Simulation summary

With ωB97M-V/SMD//B3LYP-D4 with no outer waters, we obtain for aqueous [Ru(C6H6O7)(H2O)4]⁺ (octahedral, doublet, ligand bound by 1 alcohol O and 1 carboxyl O, protonated at carboxyl O ×2; ligand, in any protonation state: citrate) a Wiberg bond order from Ru to the ligand's alcohol O of 0.75, a Wiberg bond index (WBI) for Ru–O(carboxyl) of 0.42, a lowest Wiberg index between ruthenium and an aqua ligand of 0.27 and a highest WBI among the Ru–H2O bonds of 0.38.